Computed values

crystal & symmetry & method & remark & calculated band gap [eV] & expt. \\
\hline
rocksalt MgSe & Fm-3m, cubic & HSE06 & - & 2.66 & MgSe (zincblende, F-43m): band gap 4.0 eV \\
Zn2GeS4 & I-42m, tetragonal & r2SCAN & - & 2.95 & - \\
ordered ZnTe0.5Se0.5 & R3m, rhombohedral & r²SCAN+rVV10 & - & 1.03 & ZnTe0.5Se0.5 (alloy, F-43m): band gap 2.3 eV \\
Sc2SiTe & P63/mmc, hexagonal & HSE06 & - & 0.00 & - \\
HgTeSe2 & C2/m, monoclinic & r²SCAN+rVV10 & - & 0.56 & - \\
Sr4SnN4 & C2/c, monoclinic & DD-r²SCANH with spin-orbit coupling & - & 2.44 & - \\
SrIr2P2 & P3221, trigonal & HSE06 & - & 0.62 & - \\
Na4SnO3 & Cc & r2SCAN & - & 2.13 & - \\
Ca2ZrO4 & Pbam & DD-RSH-CAM with spin-orbit coupling & - & 6.95 & - \\
In4SnTe7 & Pc, monoclinic & HSE06 & - & 1.82 & - \\
MgGeP2 & I-42d & HSEsol & - & 1.94 & MgGeP2 (sphalerite, F-43m): band gap 2.0 eV \\
Nb3Se5Br7 & P21/m, monoclinic & HSE06 & - & 1.89 & - \\
Sr3Nd4O9 & Cc, monoclinic & HSE06 & 4f levels left out & 5.40 & - \\
Er3Tl & Pnma & r2SCAN & 4f levels left out & 0.00 & - \\
Ge2TeSe2 & Cc & HSE06 & - & 1.68 & - \\
NiAsO3 & P-31m, trigonal & HSE06 & - & 3.26 & - \\